Computed values

We ran mBEEF on the Sr₂GaSbP(100) surface (P2₁/m) (13.9 Å film) (remark: doubtful: it includes the strain energy of another functional's geometry) and found that its surface energy is 0.30 J/m².
We ran PBEsol on a (001)-oriented film of Ta-Pd compound TaPd₂ (about 12 Å thick, with Ni for the outermost Pd) and found that its mean distance to the nearest neighbour is 2.620 Å, its height between the outermost atoms is 10.68 Å and its distance from a replaced site to the nearest atom of the rest of the film is 2.541 Å.
When the Y-Ag-Al compound YAgAl (P6̄2m) is calculated with PET-MAD-S 1.6 (machine-learned potential), the shear modulus (Hill average) is 39.68 GPa, the Young's modulus (Hill average) is 101.2 GPa, the elastic constant C11 is 120.0 GPa, the elastic constant C12 is 40.71 GPa, the elastic constant C13 is 60.40 GPa and the elastic constant C33 is 110.8 GPa.
When the Ag₂CdGeSeTe₃(010) surface (Cm) (8.8 Å film) is calculated with HSE06, the theoretical band gap is 1.36 eV.